First-principles data

According to r²SCAN, Si: the Si(001) surface with 1 As, 1 P and 4 H added, structure e6de13 has an E − E_initial of -0.83 eV.